First-principles data

Crystal	Case	Theory	Backward pull on the Al atom 62.16 fs into the trajectory [eV/Å]	Backward pull on the Al atom 73.31 fs into the trajectory [eV/Å]	Backward pull on the Al atom 89.49 fs into the trajectory [eV/Å]	Backward pull on the Al atom 108.47 fs into the trajectory [eV/Å]	Backward pull on the Al atom 131.36 fs into the trajectory [eV/Å]
initially clean Al(100) with 12.6 F atoms added per nm²	recoil ejection of Al from the surface, kick along the outward normal to the Al atom, which has 6 Al-F and 2 Al-Al bonds to the surface and lies 1.16 Å below the highest atom, 1.27 nm² cell at 0 K, one trajectory after a recoil of 13.11 eV	r2SCAN molecular dynamics	1.22	1.50	1.07	0.43	0.37